{"formula": "BiTl", "sg": "Pm-3m", "xc": "r²SCAN", "solar absorptance αs (flat surface) [%]": 22, "quasi-static Q_LSPR (−ε1/ε2) at 250 nm": 1.51, "R at 250 nm [%]": 66, "light transmittance τv of a layer of thickness 10 nm under daylight illumination [%]": 22, "reflectance difference between polarizations at 250 nm [points]": 0, "plasma frequency anisotropy ωp,mid/ωp,max along the principal axes": 1}
{"formula": "Cu2Pt4IrRh2", "sg": "I4/mmm", "xc": "r2SCAN+rVV10", "solar absorptance αs (flat surface) [%]": 21, "quasi-static Q_LSPR (−ε1/ε2) at 633 nm": 0.96, "R at 633 nm [%]": 77, "light transmittance τv of a layer of thickness 10 nm under daylight illumination [%]": 16, "reflectance difference between polarizations at 633 nm [points]": 6, "⟨ε2^inter⟩ (λ = 800–2500 nm)": 83.5}
{"formula": "PtBaAs", "sg": "P-6m2", "xc": "r²SCAN", "solar absorptance αs (flat surface) [%]": 51, "quasi-static Q_LSPR (−ε1/ε2) at 633 nm": 0.73, "R at 633 nm [%]": 58, "light transmittance τv of a layer of thickness 10 nm under daylight illumination [%]": 57}
{"formula": "Al2Zn2Ba", "sg": "I4/mmm", "xc": "r²SCAN", "solar absorptance αs (flat surface) [%]": 40, "quasi-static Q_LSPR (−ε1/ε2) at 300 nm": 0.73, "R at 300 nm [%]": 60, "light transmittance τv of a layer of thickness 10 nm under daylight illumination [%]": 21, "reflectance difference between polarizations at 300 nm [points]": 15}